DFT results

LDA run on GaBNP, ultrathin sheet finished: electron affinity = 4.32 eV
r²SCAN+D3(BJ) run on Ga2Al2NP3(11-20) slab in R3m, rhombohedral, 5.5 Å slab finished: electron affinity = 4.57 eV
HSE run on CsAgBr2, thin (100)-oriented layer, ca. 10 Å thick, outermost silver exchanged for gold finished: electron affinity = 2.92 eV
HISS run on KZnP in P63/mmc, (11-20) surface, 10.1 Å film finished: electron affinity = 2.28 eV